At the DFT (PBEsol) level, ordered Rb₀.₅K₀.₅BaSb (P6̄m2, No. 187) (remark: doubtful: the gap is so narrow that the bands may be inverted) shows a harmonic mean of the directional hole effective masses of 0.154 m0.

At the DFT (r2SCAN) level, LiVPtZn (F4̄3m, No. 216) (remark: doubtful: the gap is so narrow that the bands may be inverted) shows a conduction-band effective mass of 0.39 m0.

According to AM05, Nb₃Pt₂ (I4/mmm, No. 139) has a DOS within ~0.2 eV of EF of 0.802 states/eV per atom.

At the SevenNet-l3i5 (machine-learned potential) level, Ta₈CP₃ (P422, No. 89) shows a GH of 81.75 GPa, an isotropic Young's modulus in the Voigt–Reuss–Hill (VRH) scheme of 218.9 GPa, an elastic stiffness constant C11 of 351.9 GPa, an elastic stiffness constant C12 of 164.9 GPa, an elastic stiffness constant C13 of 186.4 GPa and an elastic stiffness constant C33 of 269.3 GPa.